DFT results

crystal & symmetry & theory & remark & electron effective mass [m₀] \\
\hline
Ag$_2$SrS$_2$ & P-3m1 & optB88-vdW & - & 0.15 \\
Zn$_4$RhSc & F-43m & BLYP & - & 1.55 \\
PdSrH$_2$ & R-3m & PBEsol & - & 0.23 \\
Na$_2$SeI$_4$ & I4/mmm & optB88-vdW & doubtful & 0.38 \\